Computed values

Crystal, Space group, System, Functional, Remark, Result
Ruddlesden–Popper Sr3Ti2O7, I4/mmm, "vanadium dopant on a titanium site, defect formation energy minimized over growth conditions", r²SCAN with HSE06 band edges, -, energy of formation for net charge +1 with the electron chemical potential at the VBM -2.34 eV; energy of formation for net charge 0 with the electron chemical potential at the VBM -0.02 eV
Tb3ONSe2, C2/m, "selenium vacancy, Wyckoff 4i, x = 0.37, y = 0, z = 0.53, growth conditions giving the defect its lowest formation energy", r²SCAN with HSE06 band edges, further charges may be stable, energy of formation for net charge +1 with the electron chemical potential at the VBM -0.45 eV
Na2MgSi5O12 clinopyroxene, -, "silicon antisite on the magnesium site, defect formation energy minimized over growth conditions", r²SCAN with HSE06 band edges, further charges may be stable, energy of formation for net charge +1 with the electron chemical potential at the VBM -0.75 eV
Sr2BiScO6, P2_1/c, "manganese dopant on a scandium site, defect formation energy minimized over growth conditions", r²SCAN with HSE06 band edges, further charges may be stable, energy of formation for net charge +1 with the electron chemical potential at the VBM -0.94 eV; energy of formation for net charge 0 with the electron chemical potential at the VBM 1.43 eV
monoclinic HfO2, P21/c, "Si on Hf's site, in the growth that favours it most", r²SCAN with HSE06 band edges, further charges may be stable, energy of formation for net charge +4 with the electron chemical potential at the VBM -0.02 eV; energy of formation for net charge +3 with the electron chemical potential at the VBM 0.46 eV; energy of formation for net charge +2 with the electron chemical potential at the VBM 0.91 eV; energy of formation for net charge +1 with the electron chemical potential at the VBM 1.84 eV; energy of formation for net charge 0 with the electron chemical potential at the VBM 2.82 eV; energy of formation for net charge -1 with the electron chemical potential at the VBM 7.35 eV
SrGeTeO6, P312, "Te on Ge's site, in the growth that favours it most", r²SCAN with HSE06 band edges, further charges may be stable, energy of formation for net charge +2 with the electron chemical potential at the VBM -4.67 eV; energy of formation for net charge +1 with the electron chemical potential at the VBM -1.46 eV; energy of formation for net charge 0 with the electron chemical potential at the VBM 1.73 eV
pyrochlore LHO, -, "hafnium interstitial, defect formation energy minimized over growth conditions", r²SCAN with HSE06 band edges, further charges may be stable, energy of formation for net charge +1 with the electron chemical potential at the VBM 0.55 eV
corundum-type gallium sesquioxide, -, "chlorine dopant on an oxygen site, defect formation energy minimized over growth conditions", r²SCAN with HSE06 band edges, further charges may be stable, energy of formation for net charge +1 with the electron chemical potential at the VBM -0.71 eV
AgMgGaF6, P-31c, "interstitial H, in the growth that favours it most", r²SCAN with HSE06 band edges, -, energy of formation for net charge +1 with the electron chemical potential at the VBM -0.68 eV
Mg6SnO8, Fm-3m, "Al on Sn's site, in the growth that favours it most", r²SCAN with HSE06 band edges, "further charges may be stable; The perfect crystal gains by a distortion that a defect or a carrier set off in another calculation, so it is probably unstable at 0 K, and these numbers are for the undistorted form", energy of formation for net charge 0 with the electron chemical potential at the VBM 0.75 eV
ZrO2 (zirconium(IV) oxide), P4_2/nmc, "interstitial titanium, defect formation energy minimized over growth conditions", r²SCAN with HSE06 band edges, further charges may be stable, energy of formation for net charge +1 with the electron chemical potential at the VBM -1.68 eV; energy of formation for net charge 0 with the electron chemical potential at the VBM 2.56 eV
ordered Mg0.5Hg0.5O, R-3m, "iron dopant on a magnesium site, chemical potentials set by the host's decomposition products", r²SCAN with HSE06 band edges, -, energy of formation for net charge +3 with the electron chemical potential at the VBM -2.16 eV; energy of formation for net charge +2 with the electron chemical potential at the VBM -2.17 eV; energy of formation for net charge +1 with the electron chemical potential at the VBM -1.56 eV; energy of formation for net charge 0 with the electron chemical potential at the VBM 1.20 eV
BaNbSbO6, P-31c, "lanthanum dopant on a barium site, defect formation energy minimized over growth conditions", r²SCAN with HSE06 band edges, -, energy of formation for net charge +1 with the electron chemical potential at the VBM -2.63 eV
AgCuAl2Se4, I-42m, "gadolinium dopant on a silver site, defect formation energy minimized over growth conditions", r²SCAN with HSE06 band edges, -, energy of formation for net charge +2 with the electron chemical potential at the VBM 0.65 eV
Ca4Nb2O9, P2_1/c, "titanium dopant on a niobium site, 4e site at (0.33, 0.51, 0.16), most favorable growth conditions for the defect", r²SCAN with HSE06 band edges, -, energy of formation for net charge 0 with the electron chemical potential at the VBM 1.63 eV; energy of formation for net charge -1 with the electron chemical potential at the VBM 2.76 eV
β-magnesium pyrovanadate, -, "magnesium vacancy, Wyckoff 2i, x = 0.01, y = 0.29, z = 0.08, growth conditions giving the defect its lowest formation energy", r²SCAN with HSE06 band edges, -, energy of formation for net charge +2 with the electron chemical potential at the VBM 0.35 eV; energy of formation for net charge +1 with the electron chemical potential at the VBM 2.08 eV; energy of formation for net charge 0 with the electron chemical potential at the VBM 3.83 eV; energy of formation for net charge -2 with the electron chemical potential at the VBM 7.43 eV
SrBi2O4, C2/m, "oxygen interstitial, defect formation energy minimized over growth conditions", r²SCAN+rVV10 with HSE06 band edges, -, energy of formation for net charge +2 with the electron chemical potential at the VBM -0.34 eV
Cu3VTe3S, R3m, "promethium dopant on a copper site, defect formation energy minimized over growth conditions", r²SCAN with HSE06 band edges, further charges may be stable, energy of formation for net charge 0 with the electron chemical potential at the VBM 2.82 eV
Ca3WO6 (tricalcium tungstate), R-3, "tungsten vacancy, lattice site 3a (0 0 0), growth environment most favourable for its incorporation", r²SCAN with HSE06 band edges, -, energy of formation for net charge +4 with the electron chemical potential at the VBM 3.95 eV; energy of formation for net charge +3 with the electron chemical potential at the VBM 3.90 eV; energy of formation for net charge +2 with the electron chemical potential at the VBM 4.75 eV; energy of formation for net charge +1 with the electron chemical potential at the VBM 6.43 eV; energy of formation for net charge 0 with the electron chemical potential at the VBM 8.33 eV; energy of formation for net charge -1 with the electron chemical potential at the VBM 10.62 eV
BaTe4O9, C2/c, "V on Te's site, site 8f at 0.11 0.17 0.28, in the growth that favours it most", r²SCAN with HSE06 band edges, -, energy of formation for net charge +1 with the electron chemical potential at the VBM -0.89 eV; energy of formation for net charge 0 with the electron chemical potential at the VBM 1.57 eV; energy of formation for net charge -1 with the electron chemical potential at the VBM 4.27 eV; energy of formation for net charge -2 with the electron chemical potential at the VBM 6.97 eV; energy of formation for net charge -3 with the electron chemical potential at the VBM 10.78 eV
BaZnO2 (barium zinc oxide), P3_121, "lanthanum dopant on a barium site, defect formation energy minimized over growth conditions", r²SCAN with HSE06 band edges, further charges may be stable, energy of formation for net charge +1 with the electron chemical potential at the VBM -2.15 eV; energy of formation for net charge 0 with the electron chemical potential at the VBM 1.75 eV; energy of formation for net charge -1 with the electron chemical potential at the VBM 5.93 eV
WO3, P21/c, "Gd on W's site, in the growth that favours it most", r²SCAN with HSE06 band edges, -, energy of formation for net charge -3 with the electron chemical potential at the VBM 10.03 eV
Ba3Hf2O7, I4/mmm, "hafnium vacancy, defect formation energy minimized over growth conditions", r²SCAN with HSE06 band edges, -, energy of formation for net charge +2 with the electron chemical potential at the VBM 3.44 eV
Ge(TeO3)2, P2_1/c, "tellurium antisite on the germanium site, defect formation energy minimized over growth conditions", r²SCAN with HSE06 band edges, further charges may be stable, energy of formation for net charge +2 with the electron chemical potential at the VBM -3.62 eV; energy of formation for net charge +1 with the electron chemical potential at the VBM -0.70 eV; energy of formation for net charge 0 with the electron chemical potential at the VBM 1.87 eV
BaZrO3, R-3c, "Ba on Zr's site, in the growth that favours it most", r²SCAN with HSE06 band edges, -, energy of formation for net charge +1 with the electron chemical potential at the VBM 4.43 eV; energy of formation for net charge 0 with the electron chemical potential at the VBM 4.39 eV; energy of formation for net charge -2 with the electron chemical potential at the VBM 7.25 eV
Hg2GeO4, Fddd, "aluminum dopant on a germanium site, chemical potentials set by the host's decomposition products", r²SCAN+rVV10 with HSE06 band edges, -, energy of formation for net charge 0 with the electron chemical potential at the VBM 2.16 eV; energy of formation for net charge -1 with the electron chemical potential at the VBM 2.88 eV
Zn2SiO4, I-42d, "Co on Zn's site, in the growth that favours it most", r²SCAN with HSE06 band edges, -, energy of formation for net charge 0 with the electron chemical potential at the VBM 0.24 eV
Ba2SrO3, Immm, "chlorine dopant on an oxygen site, 4j site at (0.5, 0, 0.15), most favorable growth conditions for the defect", r²SCAN with HSE06 band edges, further charges may be stable, energy of formation for net charge +1 with the electron chemical potential at the VBM -2.05 eV; energy of formation for net charge 0 with the electron chemical potential at the VBM 1.49 eV
ordered Hf0.25Zr0.75O2, I-42m, "hafnium antisite on the zirconium site, Wyckoff position 4d (0, 0.5, 0.25), growth conditions most favorable for the defect", r²SCAN with HSE06 band edges, -, energy of formation for net charge +2 with the electron chemical potential at the VBM -2.44 eV; energy of formation for net charge +1 with the electron chemical potential at the VBM -0.70 eV; energy of formation for net charge 0 with the electron chemical potential at the VBM 0.06 eV
Ba8Al10O5(BO3)12, P-1, "La on Ba's site, site 2i at 0.3 0.93 0.85, in the growth that favours it most", r²SCAN with HSE06 band edges, further charges may be stable, energy of formation for net charge +1 with the electron chemical potential at the VBM -3.51 eV; energy of formation for net charge -1 with the electron chemical potential at the VBM 7.61 eV; energy of formation for net charge -2 with the electron chemical potential at the VBM 14.09 eV
Mg2VN3, Cmc2_1, "sulfur dopant on a nitrogen site, 8b position, fractional coordinates 0.15, 0.18, 0.58, optimal growth conditions for forming the defect", r²SCAN with HSE06 band edges, further charges may be stable, energy of formation for net charge +1 with the electron chemical potential at the VBM -0.33 eV
Sr2GeO4 (strontium orthogermanate), Pna2_1, "chlorine dopant on an oxygen site, lattice site 4a (0.14 0.33 0.61), growth environment most favourable for its incorporation", r²SCAN with HSE06 band edges, -, energy of formation for net charge +1 with the electron chemical potential at the VBM -0.95 eV